We ran r2SCAN+rVV10 on the etch step (*Si)SiF3 + HF(g) + HF(g) → *SiH + HF(g) + SiF4(g) (HF breaking the last Si-Si back bond, with a second HF as the proton's relay; once the site has reacted with 2 HF) on Si(110) with a monolayer of H (one on each outermost Si atom) (1.25 nm² cell) (remark: its k-points omit Γ, so the gap may be too wide) and found that its slab valence band maximum (VBM) including surface states, relative to vacuum, before reaction is -5.54 eV and its LUMO level of the slab before the etch step (E_vac = 0) is -3.48 eV. We ran r2SCAN+rVV10 on the etch step (*NH)(*O)2SiF + HF(g) → (*NH)(*O)SiF2 + *OH (HF breaking the Si-O back bond; NH in place of one of the site's O neighbours) on (101) surface of α-cristobalite SiO2 with a single-silanol density of 4.9 nm⁻² (1.63 nm² cell) and found that its slab valence band maximum (VBM) including surface states, relative to vacuum, before reaction is -7.45 eV, its LUMO level of the slab before the etch step (E_vac = 0) is -1.46 eV and its Δμ_z per cell (surface with adsorbed products − initial surface, z pointing out of the surface) is 0.26 e Å. We ran r2SCAN+rVV10 on the reaction N-SiH2I* + N → N-SiHI* + NH (hydrogen abstraction by a radical; following N-H* + SiH2I2 → N-SiH2I* + HI; the grafted Si is bonded to one NH of the surface) on β-Si3N4(0001) terminated with 6.0 NH2 and 6.0 NH groups per nm² (1.50 nm² cell) and found that its highest occupied orbital energy E_HOMO of the unreacted slab (vacuum level at zero) is -4.80 eV, its vacuum-aligned lowest empty level of the slab before the surface reaction is -0.94 eV and its Δμ_z per cell at the TS relative to the surface before reaction (z along the outward normal) is -0.10 e Å.